Computed values

Within PET-MAD-S 1.6 (machine-learned potential), monoclinic Cd2BN2Cl (C2/c, monoclinic) (remark: without LO-TO splitting) is found to have a highest zone-center phonon of 1717 cm-1.